Relaxed structures from a DFT study of these cases:
- As on Ga's site with added H near the interface of Al2O3 on cation-terminated In0.5Ga0.5As(001)
- As on Ga's site near the interface of Al2O3 on cation-terminated In0.5Ga0.5As(001)

They can include metastable forms and reference structures, such as a clean host or a free molecule. Learned potentials proposed many of the starting structures, and made any amorphous part.

A periodic cell (Al58As49Ga27H3In28O98, charge +3), relaxed in r2SCAN:
263
Lattice="11.849 0 0 0 11.7451 0 0.4268 0.5867 31.418" pbc="T T T"
In 0.478 0.114 0.025
Ga 9.117 3.126 0.084
O 7.892 10.6 0.129
Ga 2.659 3.303 0.207
In 11.469 6.583 0.255
In 6.145 0.057 0.443
Ga 2.928 9.167 0.84
Ga 8.994 9.273 0.817
As 4.403 4.731 1.497
As 7.673 1.799 1.652
As 10.276 4.706 1.653
As 7.557 7.453 1.72
As 1.705 1.654 1.813
As 1.58 7.453 1.817
As 10.571 10.773 1.869
As 4.442 10.622 2.004
In 0.06 3.2 3.093
In 5.945 3.261 3.052
Ga 9.043 0.351 3.21
Ga 3.133 6.065 3.173
Ga 8.905 6.066 3.224
In 6.023 8.938 3.252
In 0.109 9.099 3.285
Ga 3.026 0.338 3.385
As 1.707 4.617 4.603
As 10.306 7.578 4.649
As 7.651 10.524 4.598
As 4.474 1.803 4.699
As 10.322 1.834 4.702
As 7.54 4.62 4.674
As 4.351 7.584 4.716
As 1.7 10.53 4.776
In 6.059 0.234 6.097
In 11.9 0.294 6.141
In 0.116 6.112 6.077
Ga 8.972 9.07 6.121
Ga 3.051 3.207 6.151
Ga 8.935 3.222 6.175
In 5.991 6.12 6.153
Ga 3.039 9.059 6.221
As 1.674 1.745 7.604
As 7.59 1.722 7.619
As 4.382 4.674 7.625
As 10.337 4.701 7.584
As 1.646 7.58 7.621
As 7.587 7.627 7.589
As 10.309 10.548 7.599
As 4.428 10.561 7.598
Ga 8.987 6.176 9.046
Ga 3.05 0.269 9.061
Ga 8.962 0.26 9.085
In 5.993 3.195 9.085
In 11.919 3.212 9.075
Ga 3.018 6.117 9.093
In 5.98 9.062 9.09
In 11.882 9.053 9.076
As 4.375 1.747 10.547
As 10.323 1.738 10.542
As 7.61 4.722 10.482
As 4.377 7.576 10.542
As 1.671 10.522 10.486
As 7.578 10.54 10.536
As 1.637 4.692 10.561
As 10.317 7.593 10.589
In 11.987 0.27 11.977
Ga 3.001 3.213 12.01
Ga 8.987 3.295 11.959
In 6.053 6.161 12.013
Ga 2.964 9.013 11.975
Ga 8.854 9.012 12.012
In 5.95 11.967 11.997
In 11.918 6.119 12.107
As 7.475 1.911 13.356
As 4.455 4.651 13.416
As 10.352 10.449 13.373
As 4.341 10.457 13.375
As 1.61 1.816 13.495
H 10.276 1.528 13.597
As 10.312 4.657 13.574
As 7.554 7.617 13.575
As 1.603 7.662 13.569
As 9.31 0.693 14.48
Ga 3.142 6.166 14.845
Ga 3.014 11.973 14.754
In 5.98 9.21 15.005
In 5.907 3.225 15.091
Ga 8.997 6.16 15.077
In 11.666 8.931 15.145
In 11.786 3.114 15.173
As 2.002 4.428 16.207
As 1.522 10.648 16.194
As 7.521 10.916 16.209
As 4.551 1.327 16.294
As 4.462 7.583 16.436
As 7.656 4.55 16.519
As 10.369 1.357 16.558
As 10.294 7.441 16.756
Ga 2.831 9.08 17.505
Ga 8.714 9.209 17.463
Ga 3.192 2.715 17.654
In 6.466 6.473 17.789
Ga 8.865 2.747 17.945
O 1.52 7.872 18.203
In 1.66 5.793 18.256
In 6.16 12.062 18.311
O 7.354 8.224 18.374
In 1.224 11.726 18.548
O 1.706 2.048 18.641
O 7.845 1.504 18.941
O 4.37 3.375 18.93
H 9.775 3.575 18.887
O 2.869 10.268 18.988
O 8.72 10.223 19.133
O 3.382 6.035 19.532
O 4.384 0.761 19.59
O 5.753 10.279 19.7
O 0.823 4.651 19.792
Al 4.652 4.846 19.807
O 6.079 5.894 19.784
Al 0.915 8.375 19.751
Al 7.243 9.323 19.775
O 11.297 9.284 19.808
Al 1.203 2.941 20.102
Al 10.165 10.713 20.143
O 11.758 11.703 20.107
Al 4.095 10.845 20.167
Al 4.443 2.272 20.617
O 11.91 7.102 20.681
Al 8.052 1.508 20.761
O 11.509 2.535 20.816
O 2.331 8.38 20.848
O 6.321 2.249 20.918
O 9.628 0.554 21.101
O 2.661 2.944 21.101
Al 3.161 6.876 21.062
O 7.228 8.245 21.207
Al 0.502 5.546 21.28
O 4.791 4.062 21.384
Al 6.261 6.739 21.374
O 8.609 3.14 21.495
Al 10.905 8.455 21.469
O 9.539 9.695 21.512
Al 11.459 0.894 21.708
O 3.24 10.654 21.784
Al 10.334 3.321 21.938
Al 6.794 3.709 21.944
O 7.386 11.944 21.912
O 2.185 5.689 21.983
O 4.619 6.957 21.983
O 4.358 1.2 22.181
O 10.965 4.965 22.205
O 1.304 0.958 22.409
O 6.976 5.465 22.369
Al 2.181 9.3 22.408
Al 3.112 4.099 22.454
O 9.85 7.456 22.502
O 0.359 9.16 22.491
Al 6.036 1.097 22.638
Al 8.441 8.626 22.56
Al 9.012 11.487 22.813
Al 2.918 12.117 22.851
O 10.884 11.496 23.088
O 11.057 2.335 23.227
O 6.561 2.713 23.381
Al 10.282 6.072 23.495
O 1.629 3.79 23.595
O 2.887 8.108 23.568
O 4.194 4.764 23.714
O 8.537 10.009 23.742
Al 1.106 2.092 23.814
Al 11.865 10.294 23.848
O 8.862 1.197 23.935
Al 3.825 6.571 23.852
O 7.596 7.72 23.868
O 1.858 10.373 24.043
Al 7.273 6.019 24.075
O 8.968 5.204 24.242
O 6.205 0.47 24.388
O 2.845 1.328 24.369
O 11.777 6.395 24.412
Al 7.368 1.786 24.628
Al 1.202 5.142 24.733
O 5.32 6.825 24.736
Al 10.349 1.674 24.881
Al 2.438 8.989 25.056
Al 8.188 8.956 25.148
O 12.13 1.463 25.231
Al 5.082 4.617 25.249
O 2.652 5.979 25.246
O 11.055 9.574 25.229
O 6.832 4.786 25.261
O 6.38 9.556 25.427
O 9.499 7.58 25.556
Al 8.576 4.147 25.704
Al 11.431 7.796 25.7
O 10.275 3.363 25.757
Al 3.726 1.462 25.904
Al 5.43 8.165 25.91
Al 6.102 11.234 25.865
O 4.672 3.011 25.98
O 7.864 2.531 26.093
O 1.28 8.332 26.181
O 3.757 8.762 26.179
O 9.776 0.502 26.26
O 1.071 4.318 26.303
O 4.596 11.802 26.558
O 8.625 9.704 26.734
Al 10.312 10.515 26.706
Al 0.765 1.057 26.846
O 4.564 5.352 26.896
Al 2.655 5.112 27.025
O 11.178 6.575 27.035
O 2.421 1.494 27.135
Al 11.446 3.674 27.076
Al 9.411 6.651 27.055
O 6.621 7.467 27.08
O 12.118 11.183 27.057
O 6.969 12.06 27.212
O 8.776 5.031 27.256
Al 8.491 1.265 27.361
Al 2.629 8.111 27.568
Al 4.891 3.662 27.746
O 11.579 2.083 27.87
O 1.954 6.468 27.972
Al 5.638 6.325 28.111
Al 7.67 8.821 28.061
O 3.134 3.817 28.217
O 10.856 9.444 28.211
Al 12.144 6.212 28.431
O 4.207 7.575 28.366
Al 5.438 12.114 28.36
O 4.941 2.097 28.49
O 6.313 4.606 28.466
O 8.901 7.448 28.479
O 6.109 9.703 28.47
O 8.876 2.647 28.554
Al 12.236 10.423 28.613
Al 8.059 4.202 28.709
O 11.775 4.504 28.675
O 1.986 9.531 28.671
Al 3.109 1.956 28.764
O 9.254 12.024 28.802
Al 10.54 1.439 29.206
O 3.736 11.907 29.161
Al 5.214 8.557 29.426
Al 10.034 8.464 29.463
O 8.477 9.479 29.556
O 6.194 7.096 29.742
O 11.469 7.176 29.674
O 11.759 11.787 29.706
Al 3.043 10.47 29.752
Al 8.089 11.141 29.777
O 6.541 12.028 29.832
O 1.754 2.149 29.934
Al 0.649 3.542 30.005
O 8.348 4.731 30.433
O 10.911 2.681 30.572
O 4.192 9.369 30.58
H 4.165 3.275 30.684
O 1.486 4.655 31.077
O 10.501 8.795 31.192
O 2.147 10.768 31.242
In 6.98 6.196 31.406

A periodic cell (Al58As49Ga27H3In28O98, charge +1), relaxed in r2SCAN:
263
Lattice="11.849 0 0 0 11.7451 0 0.4268 0.5867 31.418" pbc="T T T"
In 6.549 5.623 0.012
In 0.479 0.108 0.051
Ga 9.115 3.13 0.099
O 7.897 10.591 0.13
Ga 2.676 3.305 0.231
In 11.452 6.598 0.268
In 6.152 0.057 0.451
Ga 8.996 9.271 0.844
Ga 2.93 9.166 0.857
As 4.403 4.738 1.504
As 7.67 1.805 1.655
As 10.28 4.707 1.66
As 7.557 7.461 1.74
As 1.703 1.661 1.819
As 1.57 7.461 1.825
As 10.572 10.774 1.877
As 4.446 10.627 2.004
In 0.075 3.214 3.108
In 5.944 3.266 3.06
Ga 9.046 0.358 3.21
Ga 3.131 6.077 3.175
Ga 8.907 6.069 3.235
In 6.024 8.957 3.27
In 0.107 9.111 3.304
Ga 3.031 0.347 3.386
As 1.718 4.63 4.623
As 7.664 10.533 4.613
As 4.487 1.8 4.709
As 10.336 1.829 4.7
As 7.543 4.621 4.681
As 4.36 7.588 4.72
As 10.322 7.569 4.666
As 1.712 10.542 4.783
In 6.066 0.243 6.107
In 11.916 0.306 6.145
Ga 3.067 3.217 6.144
In 0.124 6.122 6.095
In 5.999 6.129 6.149
Ga 8.984 9.069 6.116
Ga 8.945 3.214 6.156
Ga 3.055 9.076 6.209
As 7.614 1.724 7.632
As 1.7 1.751 7.616
As 4.41 4.673 7.636
As 10.35 4.666 7.583
As 1.679 7.594 7.627
As 7.608 7.616 7.601
As 10.33 10.546 7.601
As 4.451 10.558 7.615
Ga 8.988 6.126 9.022
Ga 3.072 0.276 9.057
Ga 8.983 0.258 9.076
In 6.015 3.203 9.086
In 11.934 3.208 9.074
Ga 3.05 6.138 9.077
In 6.013 9.073 9.081
In 11.916 9.072 9.063
As 1.667 4.701 10.544
As 7.627 4.695 10.542
As 10.359 7.533 10.516
As 1.678 10.557 10.507
As 4.418 1.744 10.562
As 10.349 1.727 10.563
As 4.422 7.587 10.551
As 7.635 10.518 10.551
Ga 3.002 9.05 11.941
Ga 8.962 8.954 11.929
In 6.039 0.251 11.989
In 11.984 0.29 12.016
Ga 3.025 3.237 11.973
Ga 9.042 3.269 11.992
In 6.05 6.161 12.043
In 11.952 6.138 12.075
As 10.469 10.301 13.313
As 4.363 10.528 13.35
As 7.546 1.894 13.424
As 4.369 4.719 13.445
As 1.653 1.844 13.482
As 1.667 7.663 13.537
As 10.353 4.678 13.566
As 7.657 7.601 13.558
H 9.505 11.148 14.104
Ga 3.088 0.327 14.752
In 5.969 9.15 14.835
Ga 3.048 6.165 14.925
In 5.9 3.313 14.994
In 11.93 3.245 15.098
Ga 8.996 6.101 15.084
In 11.831 8.95 15.102
As 8.199 1.206 15.728
As 1.617 10.721 16.181
As 4.517 1.514 16.33
As 4.5 7.612 16.383
As 7.441 10.733 16.361
As 7.624 4.597 16.542
As 1.784 4.728 16.482
As 10.444 1.664 16.664
As 10.403 7.426 16.714
Ga 2.906 9.101 17.418
Ga 3.083 2.935 17.636
Ga 8.849 9.127 17.555
In 6.416 6.508 17.801
In 0.579 0.392 18.123
Ga 8.888 2.946 18.121
O 1.543 8.034 18.148
In 6.079 0.439 18.333
In 0.577 6.191 18.335
O 7.382 8.243 18.364
O 1.629 2.147 18.587
O 4.354 3.357 18.94
O 7.884 1.541 18.95
H 9.533 3.91 19.148
O 2.79 10.081 19.092
O 8.776 10.21 19.135
O 3.369 6.038 19.51
O 4.322 0.731 19.601
Al 1.361 8.99 19.604
O 5.729 10.283 19.698
O 0.75 4.639 19.782
Al 4.596 4.865 19.785
O 6.077 5.876 19.781
Al 7.233 9.344 19.77
O 11.508 9.357 19.814
O 11.711 11.779 20.015
Al 1.168 2.969 20.087
Al 10.223 10.68 20.158
Al 4.042 10.815 20.163
O 11.855 6.992 20.473
Al 4.395 2.271 20.592
Al 8.043 1.491 20.775
O 11.477 2.525 20.817
O 6.297 2.214 20.901
O 2.314 8.346 20.945
Al 3.13 6.831 21.006
O 9.608 0.509 21.132
O 2.626 2.948 21.09
O 7.232 8.233 21.184
Al 0.492 5.536 21.268
Al 11.035 8.361 21.338
O 4.782 4.045 21.369
Al 6.233 6.737 21.365
O 9.624 9.562 21.418
O 8.589 3.111 21.521
Al 11.449 0.889 21.689
O 3.221 10.635 21.809
Al 6.733 3.701 21.921
O 7.371 11.931 21.922
Al 10.319 3.311 21.953
O 2.159 5.679 22
O 4.586 6.942 21.986
O 4.33 1.209 22.175
O 10.989 4.931 22.24
O 1.287 0.945 22.402
Al 3.098 4.094 22.444
O 6.957 5.452 22.354
O 9.932 7.405 22.461
Al 8.529 8.567 22.496
O 0.374 9.077 22.509
Al 2.192 9.262 22.476
Al 6.01 1.09 22.622
Al 9.005 11.502 22.826
Al 2.904 12.114 22.836
O 10.888 11.454 23.056
O 11.043 2.31 23.235
O 6.538 2.701 23.366
Al 10.304 6.052 23.503
O 1.635 3.76 23.608
O 2.914 8.106 23.635
O 4.195 4.753 23.699
O 8.579 9.971 23.674
Al 1.094 2.07 23.814
Al 3.841 6.564 23.816
O 7.639 7.692 23.821
Al 11.84 10.231 23.825
O 8.855 1.184 23.953
Al 7.29 5.997 24.049
O 1.826 10.341 24.072
O 8.976 5.18 24.234
O 6.194 0.46 24.379
O 2.833 1.297 24.37
O 11.79 6.373 24.437
Al 7.348 1.785 24.617
Al 1.216 5.119 24.735
O 5.328 6.813 24.726
Al 10.342 1.672 24.899
Al 8.204 8.937 25.098
Al 2.437 8.986 25.103
O 12.122 1.456 25.239
Al 5.073 4.631 25.244
O 6.831 4.778 25.246
O 11.051 9.549 25.236
O 2.667 5.947 25.253
O 6.385 9.539 25.389
O 9.504 7.554 25.545
Al 8.568 4.139 25.706
Al 11.438 7.771 25.71
O 10.269 3.355 25.771
Al 3.727 1.453 25.897
Al 5.429 8.155 25.898
Al 6.104 11.216 25.854
O 4.667 3.011 25.968
O 7.857 2.521 26.081
O 1.278 8.314 26.216
O 3.762 8.752 26.218
O 9.776 0.49 26.265
O 1.069 4.302 26.309
O 4.597 11.787 26.543
O 8.621 9.69 26.696
Al 10.312 10.5 26.702
Al 0.768 1.043 26.848
O 4.568 5.348 26.901
Al 2.656 5.1 27.025
O 11.172 6.56 27.049
O 2.423 1.483 27.131
Al 11.448 3.66 27.085
Al 9.407 6.642 27.053
O 6.605 7.462 27.079
O 12.123 11.167 27.06
O 6.973 12.044 27.2
O 8.76 5.029 27.254
Al 8.488 1.262 27.365
Al 2.63 8.089 27.6
Al 4.894 3.652 27.74
O 11.574 2.065 27.869
O 1.949 6.446 27.984
Al 7.656 8.824 28.035
Al 5.633 6.321 28.126
O 3.14 3.803 28.211
O 10.846 9.441 28.21
Al 12.138 6.197 28.447
O 4.197 7.549 28.405
O 6.08 9.701 28.436
Al 5.441 12.089 28.356
O 4.945 2.078 28.468
O 8.851 2.648 28.545
O 6.305 4.6 28.474
O 8.891 7.452 28.464
Al 12.233 10.41 28.62
Al 8.051 4.203 28.72
O 11.773 4.487 28.684
O 1.983 9.517 28.688
Al 3.112 1.946 28.764
O 9.258 12.029 28.809
Al 10.562 1.417 29.221
O 3.737 11.893 29.152
Al 5.217 8.556 29.43
Al 10.016 8.462 29.46
O 8.457 9.485 29.525
O 6.214 7.106 29.742
O 11.457 7.174 29.678
O 11.764 11.771 29.714
Al 3.045 10.464 29.763
Al 8.098 11.144 29.787
O 6.543 12.015 29.829
O 1.745 2.128 29.919
Al 0.656 3.53 30.018
O 8.351 4.738 30.434
O 10.911 2.672 30.572
O 4.2 9.37 30.585
H 4.149 3.248 30.684
O 1.504 4.648 31.066
O 10.48 8.802 31.181
O 2.152 10.769 31.248

A periodic cell (Al58As49Ga27H3In28O98, net moment 1 μB), relaxed in r2SCAN:
263
Lattice="11.849 0 0 0 11.7451 0 0.4268 0.5867 31.418" pbc="T T T"
In 6.533 5.621 0.014
In 0.469 0.108 0.056
Ga 9.1 3.129 0.099
O 7.871 10.58 0.136
Ga 2.667 3.3 0.239
In 11.434 6.588 0.269
In 6.127 0.05 0.454
Ga 8.972 9.26 0.847
Ga 2.912 9.159 0.853
As 4.388 4.73 1.502
As 7.646 1.801 1.643
As 10.259 4.701 1.66
As 7.534 7.453 1.744
As 1.684 1.656 1.824
As 1.551 7.454 1.816
As 10.552 10.763 1.871
As 4.423 10.618 2.006
In 0.046 3.201 3.115
In 5.92 3.252 3.063
Ga 9.013 0.344 3.196
Ga 3.104 6.065 3.17
Ga 8.882 6.057 3.24
In 5.998 8.946 3.276
In 0.08 9.095 3.303
Ga 3.002 0.332 3.393
As 1.691 4.62 4.616
As 7.638 10.523 4.607
As 4.461 1.783 4.709
As 10.294 1.81 4.685
As 7.516 4.606 4.68
As 4.329 7.571 4.711
As 10.298 7.553 4.666
As 1.681 10.525 4.783
In 6.033 0.22 6.115
In 11.861 0.28 6.134
Ga 3.031 3.2 6.142
In 0.095 6.101 6.103
In 5.961 6.111 6.148
Ga 8.953 9.053 6.113
Ga 8.91 3.187 6.157
Ga 3.022 9.051 6.209
As 1.632 1.737 7.582
As 7.581 1.7 7.635
As 10.324 4.629 7.573
As 4.373 4.654 7.629
As 1.649 7.573 7.631
As 7.572 7.602 7.583
As 4.415 10.528 7.611
As 10.299 10.515 7.604
Ga 2.985 0.247 9.01
Ga 8.95 6.096 8.991
Ga 8.946 0.225 9.084
In 5.972 3.178 9.092
In 11.9 3.182 9.098
Ga 3.016 6.111 9.089
In 5.982 9.045 9.092
In 11.882 9.041 9.083
As 4.288 1.733 10.483
As 7.595 4.684 10.512
As 10.325 7.47 10.493
As 1.644 10.532 10.511
As 10.317 1.687 10.571
As 1.633 4.681 10.562
As 4.393 7.552 10.559
As 7.59 10.501 10.557
In 5.884 0.248 11.884
Ga 8.94 8.898 11.905
Ga 2.978 3.204 12.004
Ga 8.978 3.235 11.973
Ga 2.973 9.02 11.955
In 11.956 0.259 12.053
In 6.02 6.114 12.058
In 11.901 6.095 12.105
As 7.354 1.902 13.276
As 10.429 10.233 13.295
As 4.356 10.477 13.36
As 1.611 1.826 13.533
As 4.388 4.637 13.479
As 1.643 7.626 13.539
As 7.631 7.567 13.548
As 10.345 4.578 13.582
As 8.58 11.673 14.264
Ga 3.043 12.001 14.753
Ga 3.052 6.127 14.912
In 5.971 9.116 14.894
Ga 9.001 6.062 15.04
H 9.558 0.764 15.135
In 5.936 3.234 15.063
In 11.841 8.962 15.124
In 11.896 3.192 15.251
As 1.576 10.74 16.246
As 4.5 1.457 16.341
As 7.456 10.776 16.275
As 4.485 7.564 16.379
As 7.663 4.56 16.535
As 1.809 4.723 16.491
As 10.418 1.646 16.748
As 10.381 7.411 16.687
Ga 2.909 9.089 17.397
Ga 8.815 9.143 17.481
Ga 3.118 2.935 17.653
In 6.438 6.483 17.78
In 0.461 0.565 18.117
Ga 8.949 2.936 18.135
O 1.547 8.031 18.15
In 6.103 0.508 18.331
In 0.564 6.195 18.324
O 7.383 8.232 18.345
O 1.736 2.143 18.661
O 7.88 1.55 18.965
O 4.401 3.364 18.951
O 2.848 10.053 19.085
O 8.788 10.203 19.1
H 9.406 3.962 19.205
O 3.388 6.041 19.521
O 4.35 0.749 19.625
Al 1.378 9.023 19.582
Al 7.255 9.345 19.737
O 5.771 10.318 19.654
O 0.774 4.646 19.792
Al 4.622 4.877 19.791
O 6.099 5.888 19.782
O 11.514 9.341 19.801
O 11.752 11.745 20.049
Al 1.205 2.985 20.107
Al 10.239 10.673 20.13
Al 4.072 10.826 20.142
O 11.84 6.982 20.478
Al 4.41 2.289 20.604
Al 8.055 1.501 20.778
O 11.506 2.523 20.824
O 6.31 2.228 20.927
O 2.302 8.353 20.942
Al 3.137 6.846 21.003
O 9.619 0.519 21.121
O 2.652 2.968 21.123
O 7.239 8.253 21.174
Al 0.505 5.543 21.27
Al 11.045 8.366 21.324
O 4.806 4.067 21.382
Al 6.245 6.754 21.357
O 9.633 9.575 21.407
O 8.605 3.115 21.544
Al 11.472 0.872 21.666
O 3.239 10.646 21.802
Al 6.751 3.719 21.929
O 7.385 11.949 21.936
Al 10.34 3.309 21.951
O 2.171 5.698 22.014
O 4.596 6.962 21.985
O 4.344 1.23 22.195
O 11.003 4.933 22.245
O 1.299 0.954 22.408
O 6.97 5.474 22.358
Al 3.116 4.115 22.454
O 9.936 7.419 22.461
Al 8.537 8.585 22.485
O 0.376 9.087 22.508
Al 2.197 9.277 22.464
Al 6.024 1.117 22.622
Al 9.021 11.518 22.816
Al 2.918 12.127 22.832
O 10.898 11.472 23.06
O 11.059 2.333 23.252
O 6.552 2.727 23.381
Al 10.312 6.059 23.491
O 1.65 3.773 23.62
O 2.921 8.122 23.63
O 4.208 4.774 23.709
O 8.593 9.988 23.669
Al 1.096 2.083 23.811
Al 3.852 6.584 23.809
O 7.646 7.715 23.818
Al 11.844 10.242 23.819
O 8.87 1.194 23.959
Al 7.297 6.021 24.051
O 1.829 10.352 24.069
O 8.984 5.204 24.242
O 6.204 0.481 24.386
O 2.84 1.301 24.376
O 11.792 6.386 24.437
Al 7.364 1.798 24.617
Al 1.222 5.135 24.733
O 5.335 6.839 24.725
Al 10.355 1.687 24.898
Al 2.439 8.998 25.095
Al 8.212 8.957 25.091
O 12.133 1.473 25.247
Al 5.085 4.64 25.247
O 11.057 9.564 25.236
O 6.839 4.803 25.252
O 2.671 5.966 25.256
O 6.392 9.559 25.391
O 9.506 7.576 25.55
Al 8.574 4.156 25.706
Al 11.44 7.784 25.705
O 10.273 3.369 25.777
Al 3.732 1.465 25.898
Al 5.433 8.177 25.896
Al 6.112 11.236 25.856
O 4.672 3.023 25.972
O 7.862 2.538 26.085
O 1.282 8.326 26.212
O 3.764 8.772 26.215
O 9.784 0.507 26.274
O 1.072 4.321 26.312
O 4.605 11.802 26.551
O 8.624 9.71 26.693
Al 10.318 10.514 26.698
Al 0.776 1.056 26.852
O 4.572 5.362 26.899
Al 2.659 5.117 27.022
O 11.174 6.574 27.047
O 2.431 1.497 27.136
Al 11.454 3.672 27.086
Al 9.41 6.656 27.051
O 6.607 7.479 27.078
O 12.13 11.18 27.061
O 6.978 12.06 27.207
O 8.763 5.044 27.256
Al 8.492 1.279 27.368
Al 2.632 8.104 27.593
Al 4.895 3.665 27.741
O 11.58 2.078 27.873
O 1.952 6.461 27.984
Al 7.659 8.841 28.029
Al 5.636 6.335 28.121
O 3.143 3.82 28.213
O 10.848 9.454 28.21
Al 12.141 6.209 28.444
O 4.198 7.563 28.398
O 6.082 9.712 28.438
Al 5.441 12.105 28.356
O 4.947 2.094 28.474
O 8.854 2.664 28.544
O 6.307 4.614 28.472
O 8.89 7.465 28.462
Al 12.236 10.42 28.619
Al 8.052 4.217 28.718
O 11.774 4.5 28.686
O 1.986 9.53 28.684
Al 3.113 1.962 28.77
O 9.254 12.046 28.821
Al 10.565 1.426 29.222
O 3.739 11.907 29.157
Al 5.217 8.566 29.428
Al 10.015 8.473 29.457
O 8.46 9.501 29.517
O 6.209 7.113 29.742
O 11.461 7.188 29.673
O 11.763 11.778 29.714
Al 3.046 10.476 29.762
Al 8.092 11.156 29.79
O 6.537 12.026 29.83
O 1.74 2.136 29.918
Al 0.651 3.537 30.02
O 8.344 4.746 30.433
O 10.907 2.679 30.573
O 4.197 9.377 30.583
H 4.132 3.227 30.692
O 1.499 4.652 31.07
O 10.459 8.791 31.184
O 2.144 10.771 31.241
